Computed values

InGaZnO₄ quenched into the amorphous state at 3 K ps⁻¹, O atom (bonded to 1 In and 3 Zn; 2.95 Å from the defect) at an O vacancy holding two H (charge +2; as one H on metal and a hydroxyl; the missing O was bonded to 1 In, 1 Ga and 1 Zn; nearest metals In at 2.0 Å, Ga at 2.0 Å, Zn at 2.5 Å, Zn at 2.9 Å and Ga at 2.9 Å)
functional: r²SCAN
remark: not checked against measurements; a learned potential made the glass; without the cell's charged background, about 0.2 eV higher per unit of positive charge; with the core hole its sign may differ
initial-state O 1s core-level binding energy shift relative to the O average in the defect-free film: 0.62 eV
initial-state O 1s core-level binding energy shift relative to the same atom in the defect-free structure: 0.39 eV

amorphous SiO₂ with 4.1 OH groups/nm², O atom (in a molecule with no bond to the surface; bonded to H and C; accepting an H bond from O, donating an H bond to O) of intact adsorbed BuOH, surface concentration Γ = 0.69 nm⁻²
functional: r2SCAN+rVV10
remark: one small patch, and a learned potential made the glass; the surface is metastable, as it has a lower form
length of the O–H bond: 0.97 Å
length of the O–C bond: 1.44 Å
H···acceptor distance of the hydrogen bond accepted from O: 1.59 Å
H···O distance of the donated hydrogen bond: 1.86 Å
vertical offset Δz from the highest non-H atom of the pre-adsorption surface: -0.6 Å